Simulation summary

r²SCAN predicts that Re-doped Σ9 (114)[1-10] symmetric tilt grain boundary in bcc Mo (Mo-site substitution, d = 1.3 Å from the GB plane, GB area per solute 0.84 nm²) (remark: this method missed its lab check) has an E_seg relative to a substitutional site in bulk Mo (negative if bound) of -0.29 eV.
PBEsol predicts that Zn at the coincidence interface of Mo(001) with TiN(001) (one solute atom per 0.79 nm², matched at 8:9 surface cells, rotated by 45°, TiN strained by -0.7% and -0.7%) (remark: not checked against measurements; an idealized interface, with no sites tried inside the TiN) has an E_seg at the most favorable segregation site, relative to a substitutional site in bulk Mo (negative if bound) of -1.75 eV.
r²SCAN predicts that Al at the coincidence interface of Mo(110) with Si-terminated 3C-SiC(111) (substituting on the most compressed Mo site, one solute atom per 0.84 nm², matched at 6:5 surface cells, rotated by 19.5°, SiC strained by 2.3% and 0.2%) (remark: not checked against measurements; an idealized interface, with no sites tried inside the SiC) has an E_seg relative to a substitutional site in bulk Mo (negative if bound) of 0.18 eV.
RPBE predicts that F at the Mo(110)/β-Si3N4(0001) coincidence interface (Γ = 1/1.05 atoms/nm², 15:2 interface supercell, twisted by 19.5°, Si3N4 lattice strained 3.6% and 1.5%) (remark: not checked against measurements; an idealized interface, with no sites tried inside the Si3N4; a lower, rearranged form isn't counted) has an E_seg at the most favorable segregation site, relative to a substitutional site in bulk Mo (negative if bound) of -4.16 eV.